First-principles data

## reaction Ru(EtCp)2* → Ru(cyclo[C(CH2CH3)CCHCHCH])(EtCp)* + H* on Ru(10-15) precovered with 5.9 NH per nm², in-plane cell area 1.69 nm²
rev-vdW-DF2 results
remark: the layer rearranges into a higher form than its reference, and a lower one may exist; the search may have missed a lower arrangement of the layer; the barrier may be too low, as DFT didn't follow the whole path
C-H distance in the transition state (breaking bond): 1.46 Å
magnitude of the transition state's imaginary frequency (rigid slab): 556 cm-1
net Bader charge on the adsorbate in the transition state: -0.31 e
zero-point correction to the forward barrier: -0.11 eV

## chd* → cyclo[CH2CHCHCHCHCH]* + H* over rhodium (111) precovered with 3.0 CH2CHCH2 adsorbates per nm², 1.01 nm² cell, chd: 1,3-cyclohexadiene
rev-vdW-DF2 results
remark: the barrier may be too high, as the path starts above the reactants' lowest state; the layer rearranges into a higher form than its reference, and a lower one may exist
C-H distance in the transition state (breaking bond): 1.33 Å
magnitude of the transition state's imaginary frequency (rigid slab): 311 cm-1
net Bader charge on the adsorbate in the transition state: -0.16 e
zero-point correction to the forward barrier: -0.12 eV

## reaction CH2CCH2* + O* → CH2CCH* + OH* on the Pt(111) surface
rev-vdW-DF2 results
C-H distance in the transition state (breaking bond): 1.40 Å
H-O distance in the transition state (forming bond): 1.20 Å
magnitude of the transition state's imaginary frequency (rigid slab): 1265 cm-1
net Bader charge on the adsorbate in the transition state: -0.58 e
zero-point correction to the forward barrier: -0.15 eV

## CH2CH* dissociating to C2H2* + H* on Al/Cu-terminated θ-CuAl2(101)
rev-vdW-DF2 results
C-H distance in the transition state (breaking bond): 1.59 Å
magnitude of the transition state's imaginary frequency (rigid slab): 1120 cm-1
net Bader charge on the adsorbate in the transition state: -1.51 e
zero-point correction to the forward barrier: -0.19 eV

## the reaction HCOOH* → COOH* + H* on Ir(211) precovered with 1.6 (EtCp) per nm², 1.82 nm² cell
rev-vdW-DF2 results
C-H distance in the transition state (breaking bond): 1.19 Å
magnitude of the transition state's imaginary frequency (rigid slab): 423 cm-1
net Bader charge on the adsorbate in the transition state: -0.39 e
zero-point correction to the forward barrier: -0.08 eV

## the reaction CH3C(O)CHC(CH2)O* → CH2C(O)CHC(CH2)O* + H* on Al/Ru-terminated RuAl(110)
rev-vdW-DF2 results
C-H distance in the transition state (breaking bond): 1.42 Å
magnitude of the transition state's imaginary frequency (rigid slab): 690 cm-1
net Bader charge on the adsorbate in the transition state: -1.78 e
zero-point correction to the forward barrier: -0.16 eV

## CH2CN* dissociating to CHCN* + H* on Al/Cu-terminated η2-CuAl(001) (b < c < a)
rev-vdW-DF2 results
C-H distance in the transition state (breaking bond): 1.75 Å
magnitude of the transition state's imaginary frequency (rigid slab): 858 cm-1
net Bader charge on the adsorbate in the transition state: -1.69 e
zero-point correction to the forward barrier: -0.19 eV

## reaction Mo((CH3)3CN)2(N(CH3)2)2* → Mo((CH3)3CN)2(CH3NCH2)(N(CH3)2)* + H* on Si-terminated tetragonal MoSi2(112) precovered with 3.6 I per nm², in-plane cell area 1.65 nm²
rev-vdW-DF2 results
C-H distance in the transition state (breaking bond): 1.57 Å
magnitude of the transition state's imaginary frequency (rigid slab): 844 cm-1
net Bader charge on the adsorbate in the transition state: -0.74 e
zero-point correction to the forward barrier: -0.20 eV

## reaction MoCp2Cl2* → Mo(cyclo[CCHCHCHCH])CpCl2* + H* on Mo(110) precovered with 1.7 (Cp) per nm², in-plane cell area 1.75 nm²
rev-vdW-DF2 results
remark: the barrier may be too low, as DFT didn't follow the whole path
C-H distance in the transition state (breaking bond): 1.34 Å
magnitude of the transition state's imaginary frequency (rigid slab): 302 cm-1
net Bader charge on the adsorbate in the transition state: -1.64 e
zero-point correction to the forward barrier: -0.13 eV

## reaction Me-amd* → CH3NC(CH3)NCH2* + H* on the Co(0001) surface, Me-amd: N,N'-dimethylacetamidinate
rev-vdW-DF2 results
C-H distance in the transition state (breaking bond): 1.53 Å
magnitude of the transition state's imaginary frequency (rigid slab): 974 cm-1
net Bader charge on the adsorbate in the transition state: -0.63 e
zero-point correction to the forward barrier: -0.17 eV

## CH2CC(a) → CHCC(a) + H(a) on HfN(100)-Hf/N
rev-vdW-DF2 results
C-H distance in the transition state (breaking bond): 1.76 Å
magnitude of the transition state's imaginary frequency (rigid slab): 850 cm-1
net Bader charge on the adsorbate in the transition state: -1.63 e
zero-point correction to the forward barrier: -0.17 eV

## reaction Mo((CH3)3CN)2(N(CH3)2)2* → Mo((CH3)3CN)2(CH3NCH2)(N(CH3)2)* + H* on Si-terminated Mo5Si3(110)
rev-vdW-DF2 results
C-H distance in the transition state (breaking bond): 1.60 Å
magnitude of the transition state's imaginary frequency (rigid slab): 935 cm-1
net Bader charge on the adsorbate in the transition state: -1.65 e
zero-point correction to the forward barrier: -0.18 eV

## reaction Rh(CH2CHCH2)(CO)2* → Rh(CH2CCH2)(CO)2* + H* on Si-terminated MnP-type RhSi(011) (axes b < a < c) precovered with 3.8 N(CH3)2 per nm², in-plane cell area 1.58 nm²
rev-vdW-DF2 results
remark: the barrier may be too low, as DFT didn't follow the whole path
C-H distance in the transition state (breaking bond): 1.74 Å
magnitude of the transition state's imaginary frequency (rigid slab): 744 cm-1
net Bader charge on the adsorbate in the transition state: -1.37 e
zero-point correction to the forward barrier: -0.19 eV

## C2H6* dissociation into C2H5* + H* on ScSi(010) (Sc/Si termination, c < a < b setting)
rev-vdW-DF2 results
C-H distance in the transition state (breaking bond): 1.72 Å
magnitude of the transition state's imaginary frequency (rigid slab): 959 cm-1
net Bader charge on the adsorbate in the transition state: -0.74 e
zero-point correction to the forward barrier: -0.21 eV

## reaction Ni(acac)2* → Ni(CH3C(O)CHC(CH2)O)(acac)* + H* on Al-terminated NiAl(100), acac: acetylacetonate
rev-vdW-DF2 results
C-H distance in the transition state (breaking bond): 1.67 Å
magnitude of the transition state's imaginary frequency (rigid slab): 934 cm-1
net Bader charge on the adsorbate in the transition state: -6.23 e
zero-point correction to the forward barrier: -0.20 eV

## reaction Co(Me-amd)2* → Co(CH3NC(CH2)NCH3)(Me-amd)* + H* on Si-terminated CoSi2(111) precovered with 16.1 Si per nm², 1.49 nm² cell, Me-amd: N,N'-dimethylacetamidinate
rev-vdW-DF2 results
C-H distance in the transition state (breaking bond): 1.79 Å
magnitude of the transition state's imaginary frequency (rigid slab): 729 cm-1
net Bader charge on the adsorbate in the transition state: -1.97 e
zero-point correction to the forward barrier: -0.18 eV

## the reaction ScCp3* → Sc(cyclo[CCHCHCHCH])Cp2* + H* on Al/Sc-terminated Al3Sc(111) precovered with 15.3 Al per nm², 2.03 nm² cell
rev-vdW-DF2 results
remark: the barrier may be too high, as the path starts above the reactants' lowest state; the surface itself rearranges; a lower path, on which other bonds change too, may exist; the barrier may be too low, as DFT didn't follow the whole path
C-H distance in the transition state (breaking bond): 1.64 Å
magnitude of the transition state's imaginary frequency (rigid slab): 894 cm-1
net Bader charge on the adsorbate in the transition state: -1.20 e
zero-point correction to the forward barrier: -0.21 eV

## reaction Ti(CH3)Cl3* → Ti(CH2)Cl3* + H* on Al-terminated γ-TiAl(110) precovered with 17.5 Al per nm², in-plane cell area 1.37 nm²
rev-vdW-DF2 results
remark: DFT didn't follow the whole path
C-H distance in the transition state (breaking bond): 1.53 Å
magnitude of the transition state's imaginary frequency (rigid slab): 1166 cm-1
net Bader charge on the adsorbate in the transition state: -1.59 e